First-principles data

At the PBE level, FeTi2Te3Se (Cm) shows a calculated bandgap of 0.0 eV. At the PBEsol level, the magnesium vanadium oxide MgV2O6 (C2/m) (under 4 GPa pressure) shows a crystallographic density Dx of 3.898 g/cm^3, a mean nearest-neighbour distance of 1.746 Å, a shortest V–X distance (X in the first shell) of 1.675 Å, a longest V bond length in the first coordination shell of 2.112 Å and a volumetric strain of -20.07 %. According to PET-OMat-S (machine-learned potential), the molybdenum chromium selenide MoCrSe6 (Fm-3m) has a volume per atom of 29 Å³/atom. At the PBEsol level, ordered Cd0.5Zn0.5O (P3m1) ((0001)-plane biaxial strain: +2.4%, cell clamped out of plane) shows a softest optical mode frequency at q = 0 (negative if unstable) of 70.73 cm-1. According to PET-OMAD-S (machine-learned potential), In3AsSb2 (Imm2) (under biaxial strain of +2.25% in the (001) plane) (remark: without LO-TO splitting) has a top zone-centre optical mode of 203 cm-1. According to PBE, the barium ruthenium niobium oxide Ba2RuNbO6 (P4/mmm) (under biaxial strain of +0.8% in the (110) plane) (remark: doubtful) has a spin polarization P close to the Fermi level of -38.77 % and a largest on-site spin moment of 0.929 μ_B. According to PET-MAD-S 1.6 (machine-learned potential), Ru2B3 (P63/mmc) (+0.5% biaxial strain in the (0001) plane) has a strain energy per atom of 0.884 meV per atom and a mean biaxial stress (tension positive) of 3.028 GPa. At the MACE-MPA-0 (machine-learned potential) level, ordered Co2Si0.5Ge0.5 (P-6m2) shows a ΔEf of -0.2 eV per atom.